With TASK, we obtain for missing O atom near the interface of an Al2O3 film on GaN(0001) (Al2O3/GaN interface #1 (Ga-polar, (0001)), 2.7 Å on the amorphous Al2O3 side, bonded to 3 Al) (remark: one site in one model; a metastable level in HSE06; a nearby site is lower; a lower state of another sort isn't counted; the carrier is trapped on other atoms nearby; not converged with the cell's size; the same calculation in HSE06 missed its lab check) a Fermi level position above the GaN VBM where the stable charge state changes between +1 and 0 of 2.81 eV.
With TASK, we obtain for missing O atom near the interface of a SiO2 film on GaN(1-100) (2-coordinated site (all Si) in amorphous SiO2, 2.2 Å away from interface 2) (remark: one site in one model; a metastable level in HSE06; the same calculation in HSE06 missed its lab check) a Fermi level position above the GaN VBM where the stable charge state changes between +2 and +1 of 0.64 eV and a Fermi level position above the GaN VBM where the stable charge state changes between +1 and 0 of 0.62 eV.
With hybrid DFT (HSE06), we obtain for an N vacancy near the interface of Si3N4 on the polar faces of GaN (a-Si3N4/GaN(0001) Ga-face, interface 1, 1.2 Å into the a-Si3N4, site bonded to 1 Ga and 2 Si) (remark: one site in one model; a metastable level; the glass itself may hold the carrier; this method missed its lab check) a Fermi level position above the GaN VBM where the stable charge state changes between +2 and +1 of 0.56 eV, a (+2/+1) charge transition level below the CBM of GaN of 2.65 eV, an ε(+2/+1) − E_VBM, a-Si3N4 of 0.06 eV and a depth of the (+2/+1) defect level below the conduction band edge of amorphous Si3N4 of 4.38 eV.